According to GLLB-SC, rocksalt BaO [Fm-3m, #225] (biaxial ε∥ = +0.5%, (001) plane) has a calculated band gap Eg of 4.6 eV. As measured, unstrained BaO (Fm-3m) has a band gap of 3.9 eV.

According to MS-PBEl, Cu3VS2Te2 [Cmm2, #35] has a calculated band gap Eg of 0.7 eV.

At the HSE12 level, Y2ZnGa [Amm2, #38] shows a calculated band gap Eg of 0.0 eV.

According to HSE, Zr4Pt3NiGe4 [R3m] (on the lattice of Ti4Pt3NiGe4) has a calculated band gap Eg of 1.3 eV.

At the HSE level, LiAg2Al3O6 [C2/m] shows a calculated band gap Eg of 3.4 eV.

At the GGA-PBEsol level, Mg3ZnO4 [P4/mmm] shows a calculated band gap Eg of 2.6 eV.

At the HSE level, ordered GeS0.5Se0.25Te0.25 [Cm, #8] shows a calculated band gap Eg of 0.6 eV.

According to HSE, In2Al2N3As [Pmm2] (on the lattice of Ga2Al2N3As) has a calculated band gap Eg of 0.0 eV.

At the GGA-PBEsol level, ordered Al0.5Ga0.5PTe3Se [P1, #1] (remark: doubtful: the gap is so narrow that the bands may be crossed or inverted) shows a calculated band gap Eg of 0.1 eV.

According to DD-r2SCANH, SrLi2S2 [P-3m1, #164] has a calculated band gap Eg of 5.1 eV.

According to HSE12s+SOC, PbSi3Ge4 [R3m] has a calculated band gap Eg of 0.0 eV.

According to GGA-PBEsol, Ta2W2Ti [C2/m, #12] has a calculated band gap Eg of 0.0 eV.